With DFT-PBEsol, we obtain for ordered Mg0.2Cd0.4Hg0.4Te (space group R3m) ((0001) biaxial strain, ε = +1%) an E(ε) − E(0) of 1.517 meV atom⁻¹ and an avg. in-plane stress (+ = tension) of 0.705 GPa.
With revTPSS, we obtain for ordered CdS0.25Se0.75 (space group Pm) ((001) biaxial strain, ε = -1.6%) an E(ε) − E(0) of 3.054 meV atom⁻¹ and an avg. in-plane stress (+ = tension) of -0.996 GPa.
Calculations on NaCaLaF6 (space group P3) (-2% biaxial strain in the (0001) plane) with DFT-PBEsol yield an E(ε) − E(0) of 4.209 meV atom⁻¹ and an avg. in-plane stress (+ = tension) of -2.604 GPa.
Calculations on InAl5As3Sb3 (space group P3m1) (-1.5% biaxial strain in the (11-20) plane) with PET-OMAD-S (machine-learned potential) yield an E(ε) − E(0) of 4.240 meV atom⁻¹ and an avg. in-plane stress (+ = tension) of -1.701 GPa.